When CaBaO2 (R-3m) is calculated with r2SCAN, of the electrons alone, at long wavelengths, the birefringence is 0.001 and the refractive index is 1.959.

We ran HSE06, of the electrons alone, at long wavelengths on Lu2Hf2O7 (Ama2) and found that its birefringence is 0.042 and its refractive index is 1.999.

We ran HSE06, of the electrons alone, at long wavelengths on ZnHfTa2O8 (P-421m) and found that its birefringence is 0.070 and its refractive index is 2.115.

When langasite-type TaGa3Ca3Si2O14 is calculated with HSE06, of the electrons alone, at long wavelengths, the birefringence is 0.057 and the refractive index is 1.768.

When TaDyCa2O6 (Pc) is calculated with r2SCAN, of the electrons alone, at long wavelengths, the birefringence is 0.053 and the refractive index is 1.998.